r2SCAN gives the fcc Cu(111) / 12 B atoms per nm² / fcc Cu(111) junction (listed from the bottom up, close-packed rows parallel, the two leads aligned) (remark: an idealized interface; a lower structure may exist) a net Bader charge per area of the B of -2.7 e/nm².